Simulation summary

With MS1, we obtain for SrPb5Te6 (space group C2/m, monoclinic) an electron effective mass m* of 0.16 m0.

Calculations on CH3SnNO (space group Pnma) with HSE06+D3(BJ) yield an electron effective mass m* of 1.16 m0.

With r²SCAN+rVV10, we obtain for CsSnI2Br perovskite (space group P4/mmm, tetragonal) an electron effective mass m* of 0.09 m0.

With WC, we obtain for Sr2BiTaO6 (space group Fm-3m) an electron effective mass m* of 0.56 m0.

With DFT-PBEsol, we obtain for Ca3ScNP2 (space group Immm, orthorhombic) (remark: doubtful: the gap is so narrow that the bands may be inverted) an electron effective mass m* of 0.20 m0.

With HSE06+D3(BJ), we obtain for C12H16CdN2S8 (space group C2/m, monoclinic) (+1.6% biaxial strain in the (010) plane, other dimensions held) an electron effective mass m* of 1.79 m0.

Calculations on BaYLiTe3 (space group Cmcm, orthorhombic) with AM05 yield an electron effective mass m* of 0.42 m0.

Calculations on SnPt2Se6 (space group C2/m, monoclinic) (+1% uniaxial strain along [010], other dimensions held) with rev-vdW-DF2 (remark: doubtful) yield an electron effective mass m* of 0.39 m0.

With DFT-HSE06, we obtain for AgTePSe (space group R3m, rhombohedral) an electron effective mass m* of 0.07 m0.

Calculations on tellurium(IV) oxide (space group C2/c, monoclinic) with r²SCAN+rVV10 yield an electron effective mass m* of 0.52 m0.

With DFT-PBEsol, we obtain for Lu3CuSiSe7 (space group P6_3, hexagonal) an electron effective mass m* of 0.35 m0.

Calculations on AgAlTiSe4 (space group I-4) with DFT-PBEsol yield an electron effective mass m* of 0.90 m0.

Calculations on C4H5F2NO2 (space group P2_1/c, monoclinic) (at 3 GPa) with HSE06+D3(BJ) yield an electron effective mass m* of 2.68 m0.

Calculations on Mg3SnSeTe3 (space group R3m, rhombohedral) with DFT-r2SCAN yield an electron effective mass m* of 0.24 m0.

Calculations on B4P2AsSb (space group P3m1, trigonal) with DFT-r2SCAN (remark: doubtful: the gap is so narrow that the bands may be inverted) yield an electron effective mass m* of 0.36 m0.

Calculations on MgLa2Te4 (space group R-3m, rhombohedral) with rev-vdW-DF2 yield an electron effective mass m* of 0.57 m0.

With DFT-HSE06, we obtain for Cu3NbTe4 (space group I-42m) (remark: doubtful) an electron effective mass m* of 0.38 m0.

With DFT (LDA), we obtain for calcium hafnium sulfide (space group R-3, rhombohedral) an electron effective mass m* of 1.15 m0.

With DFT (LDA), we obtain for carbon dioxide (space group Pbcn, orthorhombic) an electron effective mass m* of 0.74 m0.

Calculations on BiSbSe4 (space group P-1, triclinic) with vdW-DF-C09 yield an electron effective mass m* of 0.18 m0.

Calculations on C5H6N2O5 (space group P-1, triclinic) with MS1 (remark: doubtful) yield an electron effective mass m* of 6.54 m0.

Calculations on C2H8CaN2O4Te2 (space group P21/c) (at 8 GPa) with DFT-r2SCAN yield an electron effective mass m* of 1.89 m0.

Calculations on In2Ga3P5 (space group Imm2, orthorhombic) (+0.8% biaxial strain in the (100) plane) with DFT-HSE06 yield an electron effective mass m* of 0.11 m0.

Calculations on elemental chlorine (space group Cmce, orthorhombic) with HSE06+D3 yield an electron effective mass m* of 3.85 m0.

Calculations on C34H20F4O2 (space group P-1, triclinic) (at 4.5 GPa) with rVV10 (remark: doubtful) yield an electron effective mass m* of 1.79 m0.

Calculations on KInC2O6 (space group R-3, rhombohedral) with PBEsol+D3(BJ) (remark: doubtful) yield an electron effective mass m* of 0.97 m0.

Calculations on KInP2S7 (space group C2, monoclinic) (at 0.5 GPa) with DFT (LDA) yield an electron effective mass m* of 1.01 m0.

With r²SCAN+rVV10, we obtain for InGaAl3Sb5 (space group Cm, monoclinic) (remark: doubtful) an electron effective mass m* of 0.17 m0.

Calculations on Mg2ZrPbO6 (space group R3) (+2% biaxial strain in the (0001) plane) with DFT-r2SCAN yield an electron effective mass m* of 0.56 m0.

Calculations on C14H10As4 (space group P-1, triclinic) with r²SCAN+D3(BJ) yield an electron effective mass m* of 0.57 m0.

As measured, SnSe2 (P-3m1) has an electron mass of 0.4 m_e (single crystal, effective mass, n-type, uncertainty 0.2). Calculations on 1T-SnSe2 (space group P-3m1) (+0.75% biaxial strain in the (10-10) plane) with N12-SX yield an electron effective mass m* of 0.38 m0.

With DFT-HSE06, we obtain for Ag2ZnSnSe3Te (space group Cm, monoclinic) an electron effective mass m* of 0.09 m0.